DFT results

An O atom (neighbours Ga at 1.82 Å (which has 4 O), In at 2.19 Å (5 O), In at 2.22 Å (5 O)) in low-density a-InGaZnO4 (ρ = 4.75 g/cm³) (defect-free, quenched sample 4, 1 eV broadening, energy scale calibrated to ZnO's measured peak) was studied in LAK with a full core hole on r²SCAN geometries (remark: not checked against measurements; a learned potential made the glass), where its O K-edge XANES peak height (absolute cross section, peak 1 of 4) equals 0.91 Mb, its X-ray absorption cross-section σ at the 2nd of 4 O K-edge peaks equals 0.81 Mb, its O K-edge XAS peak height (absolute cross section, 3rd of 4 peaks) equals 0.41 Mb and its σ_peak (O K-edge, peak 4 of 4) equals 0.39 Mb.